DFT results

Task: estimate the r2SCAN meta-GGA result for IrPt3Sb8 (space group No. 148).
Answer: interband ε2 (0.5 eV) 26, interband ε2 (0.75 eV) 6.8, interband ε2 (1 eV) 7.4, interband ε2 (1.25 eV) 13, interband ε2 (1.5 eV) 15 and interband ε2 (2 eV) 26

Q: What does r2SCAN meta-GGA give for K2PbGeO4 (space group No. 31)?
A: The field gradient Vzz (Ge) is -6.09 ×10²¹ V/m², the field gradient's asymmetry (Ge) is 0.71, the quadrupole coupling size (Ge) is 28.9 MHz and the highest NQR line (Ge) is 4.61 MHz.